[AM05] monoclinic In3AlGaP5 (space group Pm) (remark: doubtful: it includes the strain energy of another functional's geometry): energy of mixing from In3Al2P5 and In3Ga2P5 in the R3m structure = 0.694 meV/atom